According to HSE, interstitial C near the interface of SiO2 with the polar 4H-SiC faces, (0001) and (000-1) (2.1 Å into the amorphous SiO2 from interface 1, the Si face, (0001), of 4H-SiC against SiO2, bonded to 1 O at charge +2, bonded to 1 H + 1 O + 1 Si at charge -1) (remark: one site in one model; its rebonding leaves an atom further out short of a bond; the defect moves or rebonds away from this site; its depth differs with its charge; this method missed its lab check) has an effective correlation energy U (charge +1) of -1.23 eV.